Simulation summary

conversion of Zn(OH)(OGa(OH)2(H2O))(H2O)2 into Ga(OH)3(H2O) and ZnCl(OH)(H2O)2 by reaction with HCl in water, undissociated molecules at 1 mol/L in pure water, no explicit solvent / PBE0-D3(BJ)/SMD//B3LYP-D4 (remark: checked against only a few measurements) / Gibbs free energy change for the reaction at 25 °C: -38.6 kJ mol⁻¹
reaction HF + GeH(GeH3)(SiH3)2 → GeHF(SiH3)2 + GeH4 in aqueous solution, undissociated molecules at 1 mol/L in pure water, no explicit solvent / DLPNO-CCSD(T)/CBS//B3LYP-D4 plus ωB97M-V/SMD solvation (remark: checked against only a few measurements; the continuum hydrates HF too weakly) / Gibbs free energy change for the reaction at 25 °C: 0.7 kJ mol⁻¹